We ran AM05 on L11 PtPd (R-3m) and found that its E_form is 0.0 eV/atom.

When Zr2RuAl3 (R-3m) is calculated with r²SCAN, the E_form is -0.7 eV/atom.

We ran RPA@r²SCAN on Sr2ZnO3 (Immm) and found that its E_form is -2.5 eV/atom.

When Nb3Mo2 (I4/mmm) is calculated with vdW-DF3-opt1, the E_form is -0.1 eV/atom.

When AgSO4 (P-1) is calculated with PBEsol, the E_form is -1.0 eV/atom.

When In2GaAl3As6 (P31m) is calculated with LDA (remark: doubtful: it includes the strain energy of another functional's geometry), the E_form is -0.3 eV/atom.

We ran r²SCAN on Cu2Al2SeSTe2 (C2) and found that its E_form is -0.6 eV/atom.

When PtIr2Cu3 (P-6m2) is calculated with MACE-MPA-0 (machine-learned potential), the E_form is 0.0 eV/atom.